When Zn2SnO4 (P4122) with W/(W+Sn) = 6.25% (7.7×10²⁰ cm⁻³) (periodic neutral impurities, r2SCAN lattice of the undoped host, spin-orbit coupling neglected) is calculated with DFT-r2SCAN (remark: not checked against measurements; dopant states pin the Fermi level, so the carrier count is an estimate), the band-center energy of the second-lowest W d level in the majority-spin conduction band, referenced to the VBM is 2.99 eV, the bottom of the second-lowest majority-spin tungsten d level in the conduction band above the valence band edge is 2.99 eV, the top of the second-lowest majority-spin W d level in the conduction band above the valence band edge is 3.01 eV, the occupation of the second-lowest resonant W d level in the conduction band, spin-majority channel is 1 % and the share on W of the second-lowest majority-spin W d level in the conduction band is 71 %.